Task: estimate the rev-vdW-DF2//r2SCAN+rVV10 result for the etch step (*O)3Si(OH) + SF4(g) → (*O)3SiF + SF3(OH)(g) (SF4 replacing OH) on OH-terminated α-cristobalite SiO2(101) (4.9 single silanols/nm²) (1.63 nm² slab cell) (remark: r2SCAN+rVV10 missed its lab check on barriers).
Answer: E(TS) − E(adsorbed state) 0.78 eV, apparent activation barrier relative to the separated reactants 0.40 eV, backward barrier from the adsorbed product state 0.84 eV and overall activation energy with desorption included, taken as the largest climb from any state to a later one 0.78 eV